DFT results

Ge3LaRu [I4mm] by DFT-r2SCAN => rigidity modulus 52.5 GPa, Young's modulus of elasticity 135 GPa, Poisson's ratio 0.29, crystallographic density D_x 7.63 g/cm³, bulk modulus 105 GPa, universal elastic anisotropy index 0.06